DFT results

α-quartz SiO2(10-10) with 7.6 vicinal silanols per nm², after adsorbing 3.1 HCl per nm², surface unit cell of 1.31 nm² by RPBE//r²SCAN+rVV10 → vacuum level shift relative to the unmodified surface, referenced to the electrostatic potential deep in the slab 0.18 eV